First-principles data

r²SCAN+rVV10 run on ZnCdTe2 in I-42d, neutral vacancy on the tellurium sublattice (VTe), Te-rich chemical potentials finished: defect formation energy = 2.89 eV